Computed values

We ran DFT (PBEsol) on BaMgAuGa2 (Imm2) and found that its density of electronic states g(E) within roughly 0.2 eV on either side of the Fermi level is 0.490 states/eV per atom, its G_Hill is 27.52 GPa, its Young's modulus (Voigt–Reuss–Hill average) is 70.92 GPa, its isotropic Poisson ratio (VRH) is 0.288, its speed of sound (longitudinal, polycrystalline) is 3.590 km/s and its S-wave velocity of the polycrystalline material is 1.957 km/s. When a (101)-oriented surface of CaNi4Sn2 (I4/mcm) (13.6 Å film) is calculated with DFT (PBEsol), the density of electronic states g(E) within roughly 0.2 eV on either side of the Fermi level is 0.658 states/eV per atom. When a (110)-oriented surface of Zr3Pd5 (P4/mmm) (4.9 Å film) is calculated with DFT (PBEsol), the density of electronic states g(E) within roughly 0.2 eV on either side of the Fermi level is 0.832 states/eV per atom. We ran HSE06 hybrid DFT on a (110)-oriented surface of Sc4PtIn3 (P4/mmm) (4.6 Å film) (remark: doubtful) and found that its density of electronic states g(E) within roughly 0.2 eV on either side of the Fermi level is 0.414 states/eV per atom. We ran DFT (PBEsol) on the (11-20) surface of Hf2InN (R3m) (6.4 Å film) and found that its density of electronic states g(E) within roughly 0.2 eV on either side of the Fermi level is 0.529 states/eV per atom. We ran HSE06 hybrid DFT on Sc6AgTe2 (P-62m) and found that its density of electronic states g(E) within roughly 0.2 eV on either side of the Fermi level is 0.718 states/eV per atom. We ran DFT (PBEsol) on a (11-20)-oriented surface of lanthanum orthoferrite (R-3c) (10.9 Å film) and found that its density of electronic states g(E) within roughly 0.2 eV on either side of the Fermi level is 0.523 states/eV per atom, its DOS spin polarization near E_F is -73.32 % and its largest single-site spin moment (m_max) is 2.861 μB. We ran HSE06 hybrid DFT on the (100) surface of WP2 (Cmc21) (4.7 Å film) (remark: doubtful) and found that its density of electronic states g(E) within roughly 0.2 eV on either side of the Fermi level is 0.390 states/eV per atom.